Calculated properties

| crystal | space group | system | method | remark | result |
|---|---|---|---|---|---|
| Rb2YScS4 (rubidium yttrium scandium sulfide) | - | (11-20)-cut slab, about 8 Å thick, with sodium in place of the outermost rubidium | HSE12 | - | ionization potential 5.21 eV |
| Ge2ZrF8 | C2/m, No. 12 | nanosheet, N = 3 layers | rVV10 | doubtful | mean electron effective mass 2.07 electron masses |
| CsNaMgCdSb2 | Cm | - | MS1 | doubtful: it includes the strain energy of another functional's geometry | energy of mixing from CsNaCd2Sb2 and CsNaMg2Sb2 in the P-3m1 structure 0.729 meV/atom |
| PtNi2Sn4 intermetallic | R-3m, No. 166 | - | DFT (PBEsol) | - | formation energy -0.37 eV per atom |
| Sc4IrNi2Cu intermetallic | R-3m, No. 166 | - | hybrid DFT (HSE06) | - | density of states within about 0.4 eV of the Fermi level 0.436 states/eV per atom |
| stannous sulfide (SnS) | Amm2, No. 38 | P incorporated on the S sublattice (4-fold site), substituted fraction x = 1/12 | DFT (r2SCAN) | - | density of states within about 0.4 eV of the Fermi level 0.211 states/eV per atom |
| MgAg2In intermetallic | Fm-3m, No. 225 | Au incorporated on the Ag sublattice, substituted fraction x = 1/16 | PET-OMat-S (machine-learned potential) | - | substitution energy -0.53 eV |
| BiSb7O12 | P1, No. 1 | - | DFT (PBEsol) | - | mean electron effective mass 0.83 electron masses |
| NaBGeO4 | I-4, No. 82 | (100) surface plane, 9.6 Å thin film | hybrid DFT (HSE06) | - | surface energy 1.45 J/m² |
| orthorhombic perovskite lutetium cobalt oxide | - | (100) surface plane, 5.4 Å thin film | CHGNet 0.3.0 (machine-learned potential) | - | surface energy 0.78 J/m² |
| Rh4PtAl5 intermetallic | P4/mmm, No. 123 | neutral Al vacancy (site 2 of 3), 40-atom simulation cell | hybrid DFT (HSE06) | - | density of states within about 0.4 eV of the Fermi level 0.237 states/eV per atom |
| niobyl arsenate (NbAsO5) | P4/n, No. 85 | (100) surface plane, 16.5 Å thin film | DFT (r2SCAN) | - | ionization potential 8.12 eV |